[PET-MAD-S 1.6 (machine-learned potential)] tetragonal CGeLaSiTa2 (space group #99): mixing energy relative to LaTa2Si2C and LaTa2Ge2C in the P4/mmm structure = -3.965 meV per atom
[HSE] triclinic Fe6Nb6O23S (space group #1) (remark: not the ground state): theoretical width of the largest electronic gap close to E_F = 1.698 eV, theoretical ε(lowest unoccupied) − ε(highest occupied) = 1.698 eV, largest local spin magnetic moment μ_spin = 4.129 μ_B
[PBEsol+DMFT] hexagonal B2Mn (space group #191): largest paramagnetic-state d-shell local moment at long times = 1.593 μ_B, instantaneous d-shell moment (maximum over sites) = 2.351 μ_B
[r2SCAN+D3(BJ)] orthorhombic ordered Cd0.75Zn0.25Se0.5Te0.5 (space group #38): theoretical width of the largest electronic gap close to E_F = 0.906 eV, theoretical ε(lowest unoccupied) − ε(highest occupied) = 0.906 eV
[GGA-PBEsol] monoclinic Sb6Y5Zr (space group #12): wavenumber of the lowest-lying optical phonon at the Brillouin zone centre (negative if imaginary) = 63.01 cm⁻¹
[GGA-PBEsol] monoclinic AsGa3NSb (space group #8): wavenumber of the lowest-lying optical phonon at the Brillouin zone centre (negative if imaginary) = 52.85 cm⁻¹
[r²SCAN] Bi3Ca2In2, (001) film, about 10 Å thick ({0001} on the underlying hexagonal axes), with Tl for the outermost In: density of states N(E) averaged over approximately E_F ± 0.2 eV = 0.363 states/eV per atom
[r2SCAN+rVV10] Zr3Ni4Si2 (space group P-62m), (10-10) surface, 21.8 Å film: density of states N(E) averaged over approximately E_F ± 0.2 eV = 0.887 states/eV per atom
[HSE12s] tetragonal Al3CuRu2 (space group #129): theoretical E_g = 0.00 eV
[HSE12] WSTe (space group Pmma), sheet, 2 layers: ionization potential = 5.35 eV
[HSE] 211 MAX phase AlCTa2, antimony at the aluminum position (Sb_Al), 1 in 8: density of states N(E) averaged over approximately E_F ± 0.4 eV = 0.304 states/eV per atom
[GGA-PBEsol] AlGa2N3 (space group Cmc21): average volume per atom = 11.1 Å³/atom
[WC] tetragonal Al4Au3Ca2In (space group #115), cadmium at the indium position (Cd_In), 1 in 4: density of states N(E) averaged over approximately E_F ± 0.4 eV = 0.415 states/eV per atom
[SG4] monoclinic C6TaV5 (space group #12): density of states N(E) averaged over approximately E_F ± 0.4 eV = 0.552 states/eV per atom
[r²SCAN] trigonal Cd2PbSTe2 (space group #156), neutral cadmium vacancy defect (Vac_Cd) (next to 4 Te), 24-atom cell, from the pure elements: formation enthalpy = 2.67 eV
[TM] TiGeN2O (space group Cc), (010) surface, 12.0 Å film: ionization potential = 5.23 eV
[SG4] CaMg4Pd2 (space group P42/mnm), Al substituting for Mg, 1 in 16 (remark: doubtful: it includes the strain energy of another functional's geometry): energy of substitution = -0.44 eV
[GGA-PBEsol] Au5CuBi (space group P4/mmm), Ag substituting for Bi, 1 in 4 (remark: doubtful): energy of substitution = 0.34 eV
[r²SCAN] hexagonal Hf2Mo3Si (space group #194), zirconium at the hafnium position (Zr_Hf), 25% Zr: density of states N(E) averaged over approximately E_F ± 0.4 eV = 0.682 states/eV per atom
[r²SCAN] monoclinic Ba3O9Sn2Ta (space group #10), neutral oxygen vacancy defect (Vac_O) (site 4 of 4), 30-atom cell, from the pure elements: formation enthalpy = 3.09 eV
[GGA-PBEsol] Mg3Pt2PdGa3 (space group P-62m), (10-10) surface, 18.1 Å film (remark: doubtful): density of states N(E) averaged over approximately E_F ± 0.2 eV = 0.361 states/eV per atom
[r²SCAN] orthorhombic LiPSr (space group #62): CBM effective mass = 0.49 m₀
[PET-OMAD-S (machine-learned potential)] tetragonal CaZn5Zr4 (space group #123): G_VRH = 32.83 GPa, Hill Young's modulus E_H = 87.61 GPa, C11 = 104.5 GPa, C12 = 79.40 GPa, C13 = 78.08 GPa, C33 = 113.3 GPa
[r²SCAN] monoclinic AgCrSe3Sr (space group #11), lead at the silver position (Pb_Ag), 1 in 4: a = 7.827 Å, b lattice parameter = 3.990 Å, lattice parameter c = 9.699 Å, average distance from the dopant site to its 8 nearest neighbors = 3.102 Å, relative variation of the volume per atom = 5.598 %
[MS0] tetragonal ordered Ba0.75Ca0.25Se (space group #123), neutral barium vacancy defect (Vac_Ba) (site 1 of 2), 32-atom cell (remark: doubtful: the moment doesn't fit the electron count, so bands are partly filled on this k-mesh): theoretical width of the largest electronic gap close to E_F = 2.532 eV, theoretical ε(lowest unoccupied) − ε(highest occupied) = 0.000 eV
[LDA] tetragonal CNO2Y4 (space group #139), neutral yttrium vacancy defect (Vac_Y) (next to 1 C, 1 N and 4 O), 32-atom cell, from the pure elements (remark: doubtful: it includes the strain energy of another functional's geometry): formation enthalpy = 3.51 eV
[r²SCAN] tetragonal ordered In0.6Ga0.4P (space group #119), tellurium at the phosphorus position (Te_P) (next to 2 Ga and 2 In), 10% Te: theoretical width of the largest electronic gap close to E_F = 1.000 eV, theoretical ε(lowest unoccupied) − ε(highest occupied) = 0.000 eV
[WC] galena (PbS), neutral copper interstitial (Cu_i), 32-atom cell, Pb-rich (remark: doubtful: it includes the strain energy of another functional's geometry): formation enthalpy = 1.33 eV
[r²SCAN] monoclinic Fe2Ni3Pt2 (100) (space group #12), 8.1 Å film (remark: doubtful: it includes the strain energy of another functional's geometry): surface energy per unit area = 2.36 J m⁻²
[GGA-PBEsol] tetragonal Mg3Ni4Ti (110) (space group #123), 8.4 Å film: surface energy per unit area = 1.48 J m⁻²
[r²SCAN] ZrNiAuAl (space group P-3m1), (10-10) surface, 3.7 Å film: vacuum work function = 3.78 eV
[N12] tetragonal Pd3Ti5 (110) (space group #123), 4.1 Å film: density of states N(E) averaged over approximately E_F ± 0.2 eV = 1.694 states/eV per atom